DFT results

a free-standing (100) film of 6 cation layers cut from antipolar orthorhombic (Pbca) Hf0.5Zr0.5O2, indexed on a 10.0 × 5.2 × 5.1 Å cell, Hf and Zr in alternate planes, with 3 H2O taken up on each face per 27 Å² cell / one-shot HSE06 on r²SCAN+rVV10 orbitals and geometries (remark: not checked against measurements; some molecules are loosely bound and turn easily; sensitive to the arrangement of H) / IE shift vs. bare film (from bulk Ev, avg. of both faces) -0.66 eV
freestanding ZrO2 membrane with (100) faces and 6 cation layers, derived from the antipolar orthorhombic Pbca polymorph, indexed in a 10.1 × 5.3 × 5.1 Å basis, double-sided HCl adsorption, 2 per side per 27 Å² cell / one-shot HSE06 on r²SCAN+rVV10 orbitals and geometries (remark: not checked against measurements; sensitive to the arrangement of H) / IE shift vs. bare film (from bulk Ev, avg. of both faces) 1.09 eV
a free-standing (101) film of 5 cation layers cut from tetragonal (P42/nmc) HfO2, indexed on a 3.6 × 3.6 × 5.2 Å cell, with 3 HCl taken up on each face per 45 Å² cell / one-shot HSE06 on r²SCAN+rVV10 orbitals and geometries (remark: not checked against measurements; it may have no barrier to the lower form; some molecules are loosely bound and turn easily; sensitive to the arrangement of H; only metastable) / IE shift vs. bare film (from bulk Ev, avg. of both faces) 0.84 eV